With DFT-HSE06, we obtain for the (001) surface of Cu2NiO3 (Pmmn) (ending in Ni over O and 2 Cu, from the bulk band edges) a valence band maximum below the vacuum level of 4.85 eV.
Calculations on tetragonal CdBeS₂(102) surface (I4̄2d) (top layer S, then Cd₂Be₂S₂, from the bulk band edges) with DFT-HSE06 yield a valence band maximum below the vacuum level of 6.83 eV.
With DFT-HSE06, we obtain for rhombohedral ZrNb₃O₆(101̄1) surface (R3̄) (top layer O, then O and ZrNb, from the bulk band edges) a valence band maximum below the vacuum level of 4.62 eV.
Calculations on orthorhombic K₂AgTaS₄(011) surface (Fddd) (top layer K, then S, from the bulk band edges) with DFT-HSE06 yield a valence band maximum below the vacuum level of 4.89 eV.